Compound; Space group; Case; Functional; Remark; Result; expt.
Zn2Cd3STe4; R3m, No. 160; -; PET-OMAD-S (machine-learned potential); -; "modulus of rigidity (Hill average) 15.45 GPa; VRH Young's modulus 41.60 GPa; C11 63.99 GPa; C12 34.03 GPa; C13 32.04 GPa; C33 85.29 GPa"; -
NiMn4C2As; P-6m2, No. 187; -; PET-OMat-S (machine-learned potential); -; K0 155 GPa; -
LiO2Br; P42/ncm, No. 138; under biaxial strain of -1.2% in the (001) plane; HSE06+D3; -; "a-axis lattice constant 4.780 Å; c-axis lattice parameter 9.975 Å; crystallographic density Dx 3.464 g/cm³; nearest-neighbor distance averaged over all atoms 1.789 Å; shortest center-to-vertex distance in the Li coordination polyhedron 1.967 Å; largest Li–ligand distance in the first coordination shell 1.967 Å"; -
Mo4Ti; I4/m, No. 87; -; r²SCAN; -; volume 15.6 Å^3/atom; -
ZnMgS2; P-4m2, No. 115; under biaxial strain of -0.75% in the (001) plane; evGW0@PBEsol; -; computed direct gap Eg,dir 4.274 eV; -
GaAlB4; Fmm2, No. 42; -; r²SCAN; -; "N(E) within ~0.4 eV of EF 0.131 states/eV per atom; energy per atom referenced to the Immm atomic arrangement -5.233 meV/atom"; -
Zr2Nd2O7; C2/m, No. 12; in the Gd2Zr2O7 lattice; HSE; -; total magnetic moment per atom 0.55 μB/atom; -
In5Au3Ni3Pd; P3m1, No. 156; -; r²SCAN; -; volume 19.1 Å^3/atom; -
GaPt6Ge; I-42m, No. 121; under biaxial strain of +1.6% in the (001) plane; r²SCAN; -; "a-axis lattice constant 5.603 Å; c-axis lattice parameter 7.788 Å; crystallographic density Dx 17.83 g/cm³; nearest-neighbor distance averaged over all atoms 2.568 Å; shortest center-to-vertex distance in the Ge coordination polyhedron 2.488 Å; largest Ge–ligand distance in the first coordination shell 3.089 Å"; -
Sr2SBr2; R-3m, No. 166; -; GW (G0W0@HSE06); -; computed band gap 5.92 eV; -
Ne; Im-3m; -; HSE06+BSE; -; "exciton binding energy (lowest direct state) 3.939 eV; first bright exciton energy EX 10.75 eV; refractive index n at 589 nm with electron-hole interaction 1.163"; Ne (solid, Fm-3m): exciton binding energy 4.12 eV (n=1 bulk exciton, J=1/2, gap minus n=1 energy)
ScIrBa2O6; Fm-3m, No. 225; -; BLYP; doubtful: it includes the strain energy of another functional's geometry; formation enthalpy -2.57 eV per atom; -
rock-salt MgTe; -; uniaxial [001] strain of +0.5%; HSE; -; "crystallographic density Dx 4.839 g/cm³; nearest-neighbor distance averaged over all atoms 2.959 Å; shortest center-to-vertex distance in the Te coordination polyhedron 2.959 Å; largest Te–ligand distance in the first coordination shell 2.977 Å; strain averaged over the two transverse directions -0.110 %"; unstrained MgTe (wurtzite, P63mc): density 3.85 g/cm³
Be4NaAs2P; C2/m, No. 12; -; r²SCAN; -; volume 15.4 Å^3/atom; -
In5GaSb6; C222; +3% biaxial strain in the (010) plane; r²SCAN; -; "ΔE vs. the undeformed cell 11.02 meV/atom; average in-plane normal stress (+ tensile, − compressive) 1.732 GPa"; -
Ag3ZnCu2Y6; I4mm, No. 107; -; SevenNet-l3i5 (machine-learned potential); -; formation enthalpy -0.32 eV per atom; -